Computed values

When the Ge_Si⁰ defect (next to 3 Ge and 1 Sn) in SnGe7Si2 [Cm] (40-atom cell, from the pure elements) is calculated with PBEsol, the formation energy E_f is -0.13 eV.
We ran PBEsol on the Vac_Cl⁰ defect (site 1 of 3) in cesium manganese chloride [R3m] (30-atom cell, from the pure elements) and found that its formation energy E_f is 3.38 eV.
When the Vac_Zr⁰ defect in Zr2Ir [I4/mcm] (24-atom cell, Zr-rich) is calculated with PBEsol, the formation energy E_f is 3.01 eV.
We ran PBE on the O_i⁰ defect in Hf3TaNb2C6 [P-3m1] (36-atom cell, from the pure elements) and found that its formation energy E_f is 1.33 eV.